Simulation summary

- otherwise H-covered Si(001)-2×1, cell's unreacted Si-H bonds (14, held in place) around the step Cl* + H* → HCl(g) (with one atom from each of two neighbouring top atoms that aren't dimerised (SiH-Cl and GeH-H); each site atom also has an outer H), 2.4 nm² cell: PBEsol Born charges (remark: not checked against measurements; rough, from few k-points) total stretching-mode intensity IIR before the reaction step (surface-normal field) 168 km/mol
- hydroxylated α-Al₂O₃(0001) slab bearing 15.3 bridging OH per square nanometer of surface, cell's unreacted O-H bonds (18, held in place) around the step O-H* + SiH2Cl2 → O-SiH2Cl* + HCl, cell area 1.4 nm²: PBEsol Born charges (remark: not checked against measurements; rough, from few k-points) total stretching-mode intensity IIR before the reaction step (surface-normal field) 109 km/mol
- Ge(100)-(2×1) with coadsorbed OH and H (one pair per dimer, all OH along one edge of the dimer row), cell's unreacted Ge-H bonds (3, held in place) around the step O-H* + Hf(NMe2)4 → O-Hf(NMe2)3* + HNMe2, cell area 1.3 nm²: PBEsol Born charges (remark: not checked against measurements; rough, from few k-points) total stretching-mode intensity IIR before the reaction step (surface-normal field) 58 km/mol